SrCa2Ga2 in P4/mbm, La substitutional on Sr (La_Sr), 1 of 6 replaced / DFT (r2SCAN) / density of states within about 0.4 eV of the Fermi level: 0.731 states/eV per atom
V2Pt9Ag in P4/mmm, Au substitutional on Pt (Au_Pt) (site 1 of 4), 1 of 18 replaced / DFT (r2SCAN) / density of states within about 0.4 eV of the Fermi level: 0.819 states/eV per atom / spin polarisation near the Fermi level: 29.25 % / largest spin moment on one atom: 1.365 μB
La2Cu2O5 in Pbam, Ba substitutional on La (Ba_La), 1 of 8 replaced / hybrid DFT (HSE06) / density of states within about 0.4 eV of the Fermi level: 0.160 states/eV per atom
Ca2PdAl3 in R-3m, Ge substitutional on Al (Ge_Al), 1 of 12 replaced / hybrid DFT (HSE06) / density of states within about 0.4 eV of the Fermi level: 0.383 states/eV per atom